DFT results

* monoclinic CuBr2 (#12), under 3 GPa: r²SCAN electronic density of states near the Fermi level (within about 0.2 eV) 0.843 states/eV per atom, average v_F 2.978 10⁵ m/s
* La2ScAlO6 (I4/m): MACE-MPA-0 (machine-learned potential) (remark: without LO-TO splitting) highest-frequency Γ mode without LO–TO splitting 697 cm^-1
* trigonal ordered Mg0.2Zn0.8O (#156), under uniaxial strain of +3% in the [1-100] direction: GGA-PBEsol a-axis length 3.311 Å, c-axis lattice parameter 25.72 Å, calculated density 5.085 g/cm^3, average nearest-neighbor distance 1.979 Å, shortest center-to-vertex distance in the Zn coordination polyhedron 1.980 Å, first-shell Zn bond distance (max.) 1.992 Å
* monoclinic CoNi3GeSi3 (#6), +6.75% [100]/[010] shear strain: GGA-PBEsol average nearest-neighbor distance 2.256 Å, shortest center-to-vertex distance in the Si coordination polyhedron 2.242 Å, first-shell Si bond distance (max.) 2.704 Å